Crystal & Space group & Theory & Formation energy per atom [eV/atom] \\
\hline
tetragonal Pb$_{2}$GeO$_{4}$ (lead orthogermanate) & P4$_{2}$/mbc & r2SCAN meta-GGA & -1.5 \\
rhombohedral Li$_{3}$Ga$_{5}$N$_{6}$ & R3m & HSE06 hybrid DFT & -0.5 \\
triclinic PbSc$_{7}$In$_{7}$SnF$_{48}$ & P1 & r²SCAN0 & -3.5 \\
trigonal Na$_{3}$C$_{7}$H$_{2}$ & P321 & r²SCAN+rVV10 & -0.1 \\
tetragonal VFe$_{2}$Co$_{3}$Pd$_{6}$ & P4/mmm & r2SCAN meta-GGA & -0.1 \\
K2HgO2 & I4/mmm & r2SCAN meta-GGA & -1.2 \\
tetragonal KIrGe & P4/nmm & r2SCAN meta-GGA & -0.4 \\
rhombohedral Er$_{3}$PdCu & R3 & r2SCAN meta-GGA & -0.5 \\
monoclinic LuScAl$_{2}$O$_{6}$ & P2$_{1}$/m & HSE06 hybrid DFT & -3.4 \\
triclinic Ca$_{7}$Pb$_{2}$Ge$_{7}$F$_{48}$ & P1 & r2SCAN meta-GGA & -3.2 \\
orthorhombic Ti$_{2}$TaC$_{3}$ & Immm & r2SCAN meta-GGA & -1.0 \\
SrLa2Al3O9 & P4/mmm & r2SCAN meta-GGA & -3.4 \\
arsenopyrite-type rhodium diantimonide & - & rev-vdW-DF2 & -0.4 \\
monoclinic Ga$_{2}$GeSe$_{4}$ & P2$_{1}$ & r²SCAN+rVV10 & -0.5 \\
1T-silicon ditelluride & - & r²SCAN+D4 & 0.0 \\
Nb3Al2C2 & P63/mmc & r2SCAN meta-GGA & -0.5 \\